Relaxed structures from a DFT study of these cases:
- the reaction Ga* + CH3CN(g) → Ga(CH3CN)* at a top Ga atom (originally bonded to 5 F) on GaF3(01-12) at its fivefold site
- the reaction Ga(CH3CN)* + 3 F* → Ga vacancy + GaF3(CH3CN)(g) at a top Ga atom (originally bonded to 5 F) on GaF3(01-12) at its fivefold site
- the reaction Ga* + 3 F* → Ga vacancy + GaF3(g) at a top Ga atom (originally bonded to 5 F) on GaF3(01-12) at its fivefold site
- the reaction Ga* + 3 F* + CH3CN(g) → Ga vacancy + GaF3(CH3CN)(g) at a top Ga atom (originally bonded to 5 F) on GaF3(01-12) at its fivefold site
- the vacancy left by removing a top Ga atom (originally bonded to 5 F) and 3 F on GaF3(01-12) at its fivefold site
- the etch reaction GaF3(s) + CH3CN(g) → GaF3(CH3CN)(g) of bulk GaF3 (R-3c)
- a top Ga atom (originally bonded to 5 F) carrying 1 CH3CN on GaF3(01-12) at its fivefold site

They can include metastable forms and reference structures, such as a clean host or a free molecule. Learned potentials proposed many of the starting structures, and made any amorphous part.

A slab (C2F144Ga48H3N), relaxed in r2SCAN+rVV10 with the first 56 atoms held:
198
Lattice="14.2072 0 0 0.9766 14.1736 0 0 0 30" pbc="T T F"
F 6.819 0.623 6
F 13.922 0.623 6
F 3.511 4.167 6.001
F 10.614 4.166 6
F 7.306 7.71 6
F 14.411 7.71 6
F 3.999 11.253 6
F 11.103 11.253 6
F 2.131 0.551 7.268
F 9.235 0.551 7.268
F 4.355 1.89 7.332
F 11.459 1.89 7.331
F 5.927 4.095 7.269
F 13.031 4.095 7.268
F 1.047 5.433 7.332
F 8.151 5.433 7.331
F 2.62 7.638 7.269
F 9.723 7.638 7.268
F 4.843 8.977 7.332
F 11.947 8.977 7.331
F 6.415 11.182 7.269
F 13.519 11.181 7.269
F 1.536 12.52 7.332
F 8.639 12.52 7.331
Ga 0.254 0.226 7.605
Ga 7.357 0.226 7.605
Ga 4.05 3.77 7.606
Ga 11.153 3.77 7.605
Ga 0.742 7.313 7.606
Ga 7.846 7.313 7.605
Ga 4.538 10.857 7.606
Ga 11.642 10.857 7.605
Ga 3.792 0.278 8.02
Ga 10.896 0.278 8.02
Ga 0.484 3.821 8.02
Ga 7.588 3.821 8.02
Ga 4.28 7.365 8.02
Ga 11.384 7.365 8.02
Ga 0.973 10.908 8.02
Ga 8.076 10.908 8.02
F 7.137 2.047 8.249
F 14.241 2.047 8.249
F 2.252 3.317 8.225
F 9.355 3.317 8.225
F 3.829 5.591 8.25
F 10.933 5.591 8.249
F 6.048 6.86 8.226
F 13.151 6.86 8.225
F 7.626 9.134 8.249
F 14.729 9.134 8.25
F 2.74 10.403 8.226
F 9.844 10.403 8.225
F 4.318 12.678 8.249
F 11.421 12.678 8.249
F 6.536 13.947 8.225
F 13.639 13.947 8.225
F 4.577 3.439 9.46
F 11.674 3.446 9.465
F 1.236 7.018 9.503
F 8.374 6.989 9.461
F 5.063 10.533 9.464
F 12.161 10.537 9.467
F 1.753 14.072 9.461
F 8.855 14.078 9.466
F 3.418 0.879 9.71
F 10.518 0.879 9.709
F 7.217 4.423 9.71
F 14.316 4.413 9.71
F 3.916 7.971 9.708
F 11.028 7.971 9.711
F 7.701 11.512 9.709
F 14.805 11.498 9.713
F 6.265 7.974 10.847
F 5.768 0.885 10.859
F 12.869 0.887 10.855
F 1.015 2.233 10.861
F 8.116 2.244 10.874
F 2.464 4.416 10.853
F 9.567 4.43 10.861
F 4.831 5.778 10.86
F 11.913 5.787 10.871
F 13.376 7.984 10.932
F 1.503 9.319 10.927
F 8.607 9.334 10.869
F 2.951 11.512 10.851
F 10.05 11.523 10.857
F 5.297 12.872 10.874
F 12.397 12.876 10.873
Ga 0.467 0.463 11.21
Ga 7.572 0.468 11.216
Ga 4.269 4.01 11.207
Ga 11.373 4.012 11.217
Ga 8.065 7.556 11.21
Ga 4.75 11.093 11.215
Ga 11.854 11.099 11.219
Ga 0.97 7.543 11.307
Ga 4.025 0.471 11.478
Ga 11.128 0.475 11.478
Ga 0.721 4.003 11.476
Ga 7.824 4.018 11.478
Ga 4.526 7.552 11.472
Ga 11.622 7.563 11.482
Ga 1.205 11.099 11.48
Ga 8.31 11.105 11.477
F 2.216 0.053 11.828
F 9.318 0.057 11.831
F 3.74 2.3 11.839
F 10.833 2.302 11.837
F 6.016 3.595 11.827
F 13.115 3.586 11.829
F 0.418 5.814 11.847
F 7.533 5.846 11.84
F 2.74 7.095 11.815
F 9.808 7.139 11.816
F 4.234 9.382 11.843
F 11.312 9.394 11.838
F 6.502 10.686 11.827
F 13.599 10.691 11.835
F 0.908 12.933 11.827
F 8.016 12.934 11.841
F 0.095 1.1 12.979
F 7.203 1.106 12.988
F 11.004 4.642 12.989
F 3.895 4.651 12.975
F 7.696 8.197 12.978
F 4.388 11.735 12.985
F 11.473 11.746 12.983
F 0.699 8.098 13.106
F 4.567 0.128 13.234
F 11.66 0.134 13.236
F 1.251 3.617 13.226
F 8.365 3.675 13.235
F 5.096 7.205 13.219
F 12.128 7.21 13.232
F 1.767 10.805 13.223
F 8.842 10.765 13.236
F 2.484 1.03 14.446
F 6.279 4.573 14.433
F 1.538 5.908 14.415
F 3.029 8.123 14.423
F 10.066 8.125 14.432
F 13.851 11.706 14.434
F 9.576 1.025 14.466
F 4.873 2.436 14.463
F 11.946 2.439 14.474
F 13.375 4.547 14.507
F 8.664 5.981 14.482
F 5.361 9.535 14.499
F 12.429 9.544 14.478
F 6.756 11.664 14.455
F 2.052 13.08 14.465
F 9.132 13.073 14.484
Ga 0.677 0.694 14.663
Ga 7.774 0.697 14.675
Ga 4.481 4.234 14.651
Ga 11.565 4.238 14.682
Ga 8.275 7.784 14.662
Ga 4.953 11.333 14.675
Ga 12.058 11.338 14.668
Ga 1.233 7.726 14.897
Ga 4.279 0.681 15.087
Ga 11.383 0.677 15.095
Ga 0.987 4.206 15.074
Ga 8.074 4.222 15.089
Ga 4.781 7.767 15.065
Ga 11.864 7.768 15.084
Ga 1.445 11.322 15.073
Ga 8.557 11.306 15.094
F 6.636 7.315 15.349
F 13.663 7.297 15.327
F 0.937 9.53 15.344
F 6.132 0.246 15.378
F 13.239 0.244 15.363
F 0.528 2.355 15.436
F 7.613 2.372 15.434
F 2.854 3.77 15.375
F 9.92 3.777 15.381
F 4.326 5.902 15.44
F 11.383 5.907 15.434
F 8.107 9.453 15.434
F 3.317 10.877 15.379
F 10.411 10.889 15.373
F 4.8 13.008 15.44
F 11.892 13.007 15.443
F 11.043 1.243 16.707
F 3.932 1.255 16.697
F 0.695 4.67 16.74
F 7.688 4.774 16.698
N 1.773 7.347 16.745
F 4.543 8.256 16.735
F 11.474 8.317 16.694
F 1.124 11.907 16.687
F 8.192 11.857 16.706
C 2.262 6.922 17.688
C 2.886 6.369 18.849
H 3.962 6.536 18.772
H 2.665 5.301 18.886
H 2.501 6.856 19.746

A slab (C2F144Ga48H3N), relaxed in r2SCAN+rVV10 with the first 56 atoms held:
198
Lattice="14.2072 0 0 0.9766 14.1736 0 0 0 30" pbc="T T F"
F 6.819 0.623 6
F 13.922 0.623 6
F 3.511 4.167 6.001
F 10.614 4.166 6
F 7.306 7.71 6
F 14.411 7.71 6
F 3.999 11.253 6
F 11.103 11.253 6
F 2.131 0.551 7.268
F 9.235 0.551 7.268
F 4.355 1.89 7.332
F 11.459 1.89 7.331
F 5.927 4.095 7.269
F 13.031 4.095 7.268
F 1.047 5.433 7.332
F 8.151 5.433 7.331
F 2.62 7.638 7.269
F 9.723 7.638 7.268
F 4.843 8.977 7.332
F 11.947 8.977 7.331
F 6.415 11.182 7.269
F 13.519 11.181 7.269
F 1.536 12.52 7.332
F 8.639 12.52 7.331
Ga 0.254 0.226 7.605
Ga 7.357 0.226 7.605
Ga 4.05 3.77 7.606
Ga 11.153 3.77 7.605
Ga 0.742 7.313 7.606
Ga 7.846 7.313 7.605
Ga 4.538 10.857 7.606
Ga 11.642 10.857 7.605
Ga 3.792 0.278 8.02
Ga 10.896 0.278 8.02
Ga 0.484 3.821 8.02
Ga 7.588 3.821 8.02
Ga 4.28 7.365 8.02
Ga 11.384 7.365 8.02
Ga 0.973 10.908 8.02
Ga 8.076 10.908 8.02
F 7.137 2.047 8.249
F 14.241 2.047 8.249
F 2.252 3.317 8.225
F 9.355 3.317 8.225
F 3.829 5.591 8.25
F 10.933 5.591 8.249
F 6.048 6.86 8.226
F 13.151 6.86 8.225
F 7.626 9.134 8.249
F 14.729 9.134 8.25
F 2.74 10.403 8.226
F 9.844 10.403 8.225
F 4.318 12.678 8.249
F 11.421 12.678 8.249
F 6.536 13.947 8.225
F 13.639 13.947 8.225
F 4.577 3.44 9.461
F 11.674 3.445 9.464
F 1.236 7.017 9.501
F 8.373 6.99 9.462
F 5.063 10.534 9.464
F 12.161 10.536 9.466
F 1.753 14.071 9.461
F 8.855 14.078 9.466
F 3.418 0.879 9.71
F 10.518 0.879 9.709
F 7.216 4.423 9.71
F 14.315 4.414 9.71
F 3.918 7.969 9.709
F 11.027 7.97 9.712
F 7.702 11.512 9.709
F 14.804 11.499 9.712
F 6.267 7.975 10.85
F 2.95 11.513 10.849
F 5.768 0.886 10.86
F 12.868 0.887 10.854
F 1.014 2.233 10.86
F 8.116 2.244 10.875
F 2.464 4.416 10.853
F 9.567 4.43 10.862
F 4.832 5.777 10.862
F 11.913 5.787 10.872
F 13.376 7.982 10.932
F 1.502 9.319 10.923
F 8.607 9.334 10.87
F 10.049 11.523 10.857
F 5.297 12.872 10.874
F 12.397 12.876 10.873
Ga 0.466 0.463 11.209
Ga 7.572 0.469 11.216
Ga 4.269 4.01 11.208
Ga 11.373 4.012 11.216
Ga 8.066 7.556 11.212
Ga 4.75 11.093 11.215
Ga 11.853 11.099 11.219
Ga 0.971 7.543 11.304
Ga 4.024 0.471 11.478
Ga 11.128 0.475 11.477
Ga 0.721 4.003 11.474
Ga 7.824 4.019 11.479
Ga 4.527 7.553 11.475
Ga 11.621 7.563 11.482
Ga 1.204 11.099 11.478
Ga 8.309 11.106 11.477
F 2.216 0.054 11.828
F 9.318 0.057 11.831
F 3.739 2.3 11.839
F 10.833 2.302 11.837
F 6.015 3.595 11.829
F 13.115 3.586 11.828
F 0.419 5.814 11.848
F 7.533 5.847 11.84
F 2.74 7.093 11.812
F 9.808 7.141 11.82
F 4.232 9.382 11.841
F 11.312 9.395 11.838
F 6.501 10.686 11.826
F 13.598 10.69 11.834
F 0.907 12.934 11.826
F 8.016 12.934 11.841
F 0.093 1.1 12.977
F 7.203 1.107 12.988
F 3.894 4.649 12.977
F 11.004 4.643 12.988
F 7.702 8.197 12.983
F 4.387 11.737 12.984
F 11.472 11.745 12.984
F 0.698 8.098 13.1
F 4.567 0.131 13.235
F 11.66 0.134 13.236
F 1.252 3.616 13.224
F 8.362 3.675 13.236
F 5.099 7.206 13.22
F 12.12 7.211 13.235
F 1.766 10.804 13.22
F 8.842 10.767 13.237
F 2.483 1.03 14.446
F 6.277 4.572 14.444
F 1.541 5.904 14.423
F 3.028 8.126 14.398
F 13.849 11.704 14.431
F 9.577 1.025 14.467
F 4.867 2.439 14.468
F 11.948 2.438 14.473
F 13.376 4.546 14.499
F 8.657 5.982 14.482
F 10.066 8.12 14.469
F 5.363 9.537 14.489
F 12.426 9.542 14.482
F 6.756 11.667 14.455
F 2.051 13.078 14.46
F 9.132 13.074 14.482
Ga 0.676 0.691 14.66
Ga 7.774 0.698 14.675
Ga 4.476 4.238 14.656
Ga 11.565 4.237 14.679
Ga 8.268 7.784 14.671
Ga 4.952 11.332 14.674
Ga 12.057 11.337 14.668
Ga 1.247 7.731 14.887
Ga 4.277 0.681 15.088
Ga 11.383 0.676 15.095
Ga 0.984 4.202 15.07
Ga 8.073 4.222 15.091
Ga 4.774 7.771 15.068
Ga 11.873 7.764 15.091
Ga 1.445 11.322 15.071
Ga 8.555 11.308 15.094
F 13.675 7.292 15.314
F 0.937 9.53 15.341
F 6.131 0.248 15.378
F 13.238 0.242 15.362
F 0.525 2.353 15.434
F 7.613 2.371 15.436
F 2.848 3.772 15.38
F 9.92 3.776 15.377
F 4.317 5.907 15.433
F 11.391 5.902 15.44
F 6.629 7.321 15.361
F 8.101 9.458 15.435
F 3.314 10.878 15.375
F 10.41 10.889 15.375
F 4.798 13.007 15.438
F 11.892 13.007 15.444
F 11.046 1.243 16.708
F 3.928 1.252 16.699
F 0.67 4.651 16.742
F 7.702 4.772 16.703
N 1.751 7.349 16.749
F 4.497 8.285 16.719
F 11.525 8.302 16.715
F 1.119 11.909 16.683
F 8.195 11.864 16.706
C 1.939 6.849 17.76
H 2.298 5.149 18.854
C 2.181 6.221 19.022
H 3.084 6.638 19.47
H 1.325 6.39 19.677

A slab (C2F144Ga48H3N), relaxed in r2SCAN+rVV10 with the first 56 atoms held:
198
Lattice="14.2072 0 0 0.9766 14.1736 0 0 0 30" pbc="T T F"
F 6.819 0.623 6
F 13.922 0.623 6
F 3.511 4.167 6.001
F 10.614 4.166 6
F 7.306 7.71 6
F 14.411 7.71 6
F 3.999 11.253 6
F 11.103 11.253 6
F 2.131 0.551 7.268
F 9.235 0.551 7.268
F 4.355 1.89 7.332
F 11.459 1.89 7.331
F 5.927 4.095 7.269
F 13.031 4.095 7.268
F 1.047 5.433 7.332
F 8.151 5.433 7.331
F 2.62 7.638 7.269
F 9.723 7.638 7.268
F 4.843 8.977 7.332
F 11.947 8.977 7.331
F 6.415 11.182 7.269
F 13.519 11.181 7.269
F 1.536 12.52 7.332
F 8.639 12.52 7.331
Ga 0.254 0.226 7.605
Ga 7.357 0.226 7.605
Ga 4.05 3.77 7.606
Ga 11.153 3.77 7.605
Ga 0.742 7.313 7.606
Ga 7.846 7.313 7.605
Ga 4.538 10.857 7.606
Ga 11.642 10.857 7.605
Ga 3.792 0.278 8.02
Ga 10.896 0.278 8.02
Ga 0.484 3.821 8.02
Ga 7.588 3.821 8.02
Ga 4.28 7.365 8.02
Ga 11.384 7.365 8.02
Ga 0.973 10.908 8.02
Ga 8.076 10.908 8.02
F 7.137 2.047 8.249
F 14.241 2.047 8.249
F 2.252 3.317 8.225
F 9.355 3.317 8.225
F 3.829 5.591 8.25
F 10.933 5.591 8.249
F 6.048 6.86 8.226
F 13.151 6.86 8.225
F 7.626 9.134 8.249
F 14.729 9.134 8.25
F 2.74 10.403 8.226
F 9.844 10.403 8.225
F 4.318 12.678 8.249
F 11.421 12.678 8.249
F 6.536 13.947 8.225
F 13.639 13.947 8.225
F 4.577 3.44 9.46
F 11.674 3.445 9.464
F 1.236 7.018 9.503
F 8.374 6.989 9.461
F 5.063 10.534 9.464
F 12.162 10.537 9.466
F 1.753 14.072 9.461
F 8.855 14.078 9.466
F 3.418 0.878 9.71
F 10.518 0.879 9.709
F 7.216 4.423 9.71
F 14.316 4.414 9.71
F 3.916 7.971 9.708
F 11.028 7.971 9.711
F 7.701 11.513 9.709
F 14.805 11.498 9.713
F 6.265 7.975 10.846
F 5.768 0.885 10.86
F 12.869 0.887 10.855
F 1.015 2.233 10.861
F 8.116 2.244 10.874
F 2.464 4.417 10.853
F 9.567 4.429 10.861
F 4.831 5.778 10.86
F 11.913 5.786 10.871
F 13.376 7.984 10.933
F 1.503 9.319 10.926
F 8.607 9.334 10.868
F 2.951 11.512 10.851
F 10.05 11.523 10.857
F 5.297 12.872 10.875
F 12.398 12.876 10.873
Ga 0.467 0.463 11.211
Ga 7.572 0.468 11.216
Ga 4.269 4.011 11.207
Ga 11.373 4.012 11.216
Ga 8.065 7.556 11.21
Ga 4.751 11.093 11.215
Ga 11.854 11.099 11.219
Ga 0.97 7.543 11.307
Ga 4.025 0.471 11.478
Ga 11.128 0.475 11.478
Ga 0.721 4.003 11.476
Ga 7.824 4.019 11.478
Ga 4.526 7.553 11.471
Ga 11.622 7.563 11.481
Ga 1.205 11.099 11.48
Ga 8.31 11.105 11.477
F 2.216 0.053 11.828
F 9.318 0.057 11.83
F 3.74 2.301 11.839
F 10.833 2.302 11.837
F 6.016 3.595 11.827
F 13.115 3.585 11.828
F 0.418 5.814 11.847
F 7.533 5.846 11.84
F 2.74 7.096 11.816
F 9.808 7.139 11.816
F 4.234 9.382 11.843
F 11.312 9.394 11.838
F 6.502 10.686 11.826
F 13.599 10.691 11.835
F 0.908 12.933 11.827
F 8.016 12.934 11.841
F 0.095 1.1 12.979
F 7.203 1.106 12.988
F 11.003 4.642 12.988
F 3.896 4.652 12.976
F 7.697 8.197 12.977
F 4.388 11.736 12.985
F 11.473 11.745 12.984
F 0.7 8.098 13.107
F 4.567 0.129 13.235
F 11.661 0.134 13.236
F 1.253 3.617 13.225
F 8.364 3.675 13.235
F 5.096 7.206 13.218
F 12.128 7.209 13.231
F 1.767 10.804 13.223
F 8.842 10.765 13.236
F 6.279 4.573 14.435
F 1.54 5.908 14.411
F 3.03 8.123 14.427
F 10.067 8.125 14.433
F 13.851 11.703 14.434
F 2.485 1.03 14.45
F 9.577 1.025 14.465
F 4.872 2.438 14.463
F 11.947 2.439 14.475
F 13.374 4.548 14.496
F 8.665 5.981 14.482
F 5.362 9.536 14.495
F 12.429 9.543 14.478
F 6.757 11.665 14.454
F 2.051 13.079 14.462
F 9.133 13.072 14.484
Ga 0.677 0.693 14.664
Ga 7.775 0.697 14.675
Ga 4.48 4.236 14.652
Ga 11.566 4.238 14.68
Ga 8.276 7.784 14.661
Ga 4.954 11.334 14.674
Ga 12.058 11.337 14.668
Ga 1.234 7.723 14.898
Ga 4.28 0.682 15.088
Ga 11.384 0.676 15.096
Ga 0.985 4.207 15.071
Ga 8.075 4.222 15.089
Ga 4.783 7.769 15.064
Ga 11.865 7.767 15.084
Ga 1.446 11.32 15.073
Ga 8.557 11.306 15.094
F 6.637 7.315 15.348
F 13.664 7.296 15.325
F 0.94 9.528 15.347
F 6.133 0.246 15.377
F 13.239 0.243 15.364
F 0.527 2.356 15.435
F 7.614 2.372 15.434
F 2.854 3.774 15.376
F 9.92 3.777 15.38
F 4.328 5.905 15.441
F 11.384 5.906 15.434
F 8.107 9.453 15.433
F 3.318 10.877 15.378
F 10.412 10.888 15.374
F 4.801 13.009 15.44
F 11.893 13.006 15.443
F 11.041 1.241 16.708
F 3.937 1.257 16.699
F 0.685 4.678 16.733
F 7.69 4.774 16.698
N 1.774 7.343 16.747
F 4.552 8.265 16.734
F 11.476 8.316 16.694
F 1.126 11.907 16.685
F 8.192 11.856 16.706
C 2.29 6.957 17.693
H 2.926 5.37 18.84
H 3.984 6.817 18.837
C 2.953 6.46 18.858
H 2.45 6.822 19.755
